Computed values

When monoclinic TcBr₃Cl [Cc, no. 9] is calculated with r2SCAN+rVV10, the mean local plus induced spin moment per Tc atom is 3 Bohr magnetons.
When BaMn2Bi2 [I4/mmm] is calculated with DFT (r2SCAN), the mean local plus induced spin moment per Mn atom is 4.65 Bohr magnetons.
We ran DFT (r2SCAN) on trigonal MoNbPaO₆ [P3̄1c, no. 163] and found that its mean local plus induced spin moment per Nb atom is 0.95 Bohr magnetons and its mean local plus induced spin moment per Mo atom is 2.85 Bohr magnetons.
We ran DFT (r2SCAN) on monoclinic GdSO₅H [P2₁/c, no. 14] and found that its mean local plus induced spin moment per Gd atom is 7 Bohr magnetons.